Simulation summary

Li7In (P-1) by DFT-PBEsol => formation enthalpy -0.14 eV/atom
MoNb6Au (Amm2) by DFT-r2SCAN => average DOS within approximately ±0.2 eV of the Fermi level 0.801 states/eV per atom